Calculated properties

According to a mean-field microkinetic model on optB88-vdW//rev-vdW-DF2 (worse than guessing on published processes), thermal ALD of Mo on Mo(111) using bis(ethylbenzene)molybdenum followed by H₂O (doses: 10 Pa for 2 s then 100 Pa for 10 s, with 5 s purges, PhEt: ethylbenzene) (remark: this model missed its lab check; the precursor already loosens a ligand as it lands; the model has no sink for the precursor's carbon, so any that stays limits growth; saturation is unsure, as dense layers rebuild the surface; self-limited growth, with solid MoO2 favoured) has a net Mo growth per cycle (200 °C) of 28 atoms/nm².
At the level of a mean-field microkinetic model on rev-vdW-DF2 (worse than guessing on published processes), thermal ALD of MoSi₂ on Si-terminated hexagonal MoSi₂(10-11) from MoOCl₄, then SiHCl₃, then H₂ (doses: 10 Pa for 2 s then 100 Pa for 10 s then 100 Pa for 10 s, with 5 s purges) (remark: this model missed its lab check; some by-products' volatility is assumed; saturation is unsure, as dense layers rebuild the surface; no growth of MoSi2; that may be false, as this functional puts deposition too far uphill) shows a net Mo growth per cycle (200 °C) of -0.047 atoms/nm² and a net Si growth per cycle (200 °C) of -0.093 atoms/nm².